First-principles data

Compound & Case & Functional & Remark & Result \\
\hline
HfO$_{2}$:Mg (Pca2₁, 3.12% cation-site substitution, 1.56% of O sites vacant for charge balance) & uniform switching with polar-spacer interchange, (111) film, ε$_{biax}$ = 0%, one quasirandom Hf$_{31}$MgO$_{63}$ cell & r²SCAN+rVV10 & not checked against measurements; another path to the same state is lower & ΔE$_{sw}$ (switching barrier) 87.9 meV per formula unit \\
polar orthorhombic (Pca21) ZrO2 with Y on 12.5% of the cation sites, Si on 6.25% of the cation sites and compensating vacancies on 3.12% of the O sites & stress-free, one quasi-random Zr26Y4Si2O62 cell, uniform polarization reversal with oxygen crossing the cation planes, through Pbcm & DFT (PBEsol) & not checked against measurements & ΔE$_{sw}$ (switching barrier) 160.6 meV per formula unit; energy difference between the reversed and initial states at fixed dopant positions 32.4 meV per formula unit; P$_{sp}$ (half the switching charge along c) 76.7 μC cm⁻² \\
o-HfO$_{2}$ (Pca2₁, polar) & (101) film, 0% biaxial strain, homogeneous switching via the tetragonal phase & DFT-LDA & not checked against measurements & ΔE$_{sw}$ (switching barrier) 80.8 meV per formula unit; P$_{sp}$ (half the switching charge along c) 56.8 μC cm⁻² \\
ZrO$_{2}$:Sr (Pca2₁, 3.12% cation-site substitution, 1.56% of O sites vacant for charge balance) & (001) film biaxially strained by 0%, one Zr$_{31}$SrO$_{63}$ SQS, P reversal in 32 f.u., lowest path found, path unconstrained & r²SCAN+rVV10 & not checked against measurements & ΔE$_{sw}$ (switching barrier) 32.0 meV per formula unit \\
ZrO$_{2}$:Co (Pca2₁, 6.25% cation-site substitution, 3.12% of O sites vacant for charge balance) & zero stress, single Zr$_{30}$Co$_{2}$O$_{62}$ SQS, homogeneous polarization switching via Pbcm, O ions crossing the cation planes & r²SCAN+rVV10 & not checked against measurements & ΔE$_{sw}$ (switching barrier) 118.0 meV per formula unit; energy difference between the reversed and initial states at fixed dopant positions 0.1 meV per formula unit; P$_{sp}$ (half the switching charge along c) 64.8 μC cm⁻² \\
cation-codoped polar orthorhombic ZrO$_{2}$ containing Lu (12.5% of cation sites) and Nb (12.5% of cation sites) & zero stress, single Zr$_{24}$Lu$_{4}$Nb$_{4}$O$_{64}$ SQS, homogeneous polarization switching via Pbcm, O ions crossing the cation planes & r²SCAN+rVV10 & not checked against measurements & ΔE$_{sw}$ (switching barrier) 122.1 meV per formula unit; energy difference between the reversed and initial states at fixed dopant positions 0.0 meV per formula unit; P$_{sp}$ (half the switching charge along c) 66.3 μC cm⁻² \\
polar orthorhombic (Pca21) HfO2 with Gd on 3.12% of the cation sites and F on 1.56% of the anion sites & stress-free, one quasi-random Hf31GdO63F cell, lowest unconstrained path found for polarization reversal in 32 formula units & DFT (PBEsol) & not checked against measurements & ΔE$_{sw}$ (switching barrier) 57.1 meV per formula unit \\
wurtzite-type Al$_{0.83}$Sc$_{0.17}$N with charge-balanced vacancy concentrations of 4.17% on the cation sublattice and 4.17% on the N sublattice & σ = 0, Al$_{38}$Sc$_{8}$N$_{46}$ SQS (one configuration), homogeneous P reversal, wurtzite → h-BN-like → inverted wurtzite & r²SCAN+rVV10 & not checked against measurements & ΔE$_{sw}$ (switching barrier) 82.4 meV per formula unit; energy difference between the reversed and initial states at fixed dopant positions 1.6 meV per formula unit \\
Hf$_{0.5}$Zr$_{0.5}$O$_{2}$:Al (Pca2₁, 6.25% cation-site substitution, 1.56% of O sites vacant for charge balance) & uniform switching with polar-spacer interchange, (111) film, ε$_{biax}$ = 0%, one quasirandom Hf$_{15}$Zr$_{15}$Al$_{2}$O$_{63}$ cell & r2SCAN meta-GGA & not checked against measurements; another path to the same state is lower & ΔE$_{sw}$ (switching barrier) 41.6 meV per formula unit \\
Hf$_{0.5}$Zr$_{0.5}$O$_{2}$:Sr (Pca2₁, 3.12% cation-site substitution, 1.56% of O sites vacant for charge balance) & stress-free, single Zr$_{16}$Hf$_{15}$SrO$_{63}$ special quasirandom structure, lowest-barrier path found without constraints for polarization reversal in 32 formula units & r2SCAN meta-GGA & not checked against measurements & ΔE$_{sw}$ (switching barrier) 45.2 meV per formula unit \\
HfO$_{2}$:Nd (Pca2₁, 12.5% cation-site substitution, 3.12% of O sites vacant for charge balance) & stress-free, single Hf$_{28}$Nd$_{4}$O$_{62}$ special quasirandom structure, lowest-barrier path found without constraints for polarization reversal in 32 formula units & DFT (PBEsol) & not checked against measurements; the polar phase is strongly distorted & ΔE$_{sw}$ (switching barrier) 64.4 meV per formula unit \\
wz-Zn$_{0.67}$Mg$_{0.33}$O with Y and compensating vacancies on 8.33% and 4.17% of the cation lattice sites, respectively & σ = 0, Zn$_{26}$Mg$_{16}$Y$_{4}$O$_{48}$ SQS (one configuration), homogeneous P reversal, wurtzite → h-BN-like → inverted wurtzite & r2SCAN meta-GGA & not checked against measurements; includes an atom's hop to another site & ΔE$_{sw}$ (switching barrier) 54.4 meV per formula unit; energy difference between the reversed and initial states at fixed dopant positions 1.1 meV per formula unit \\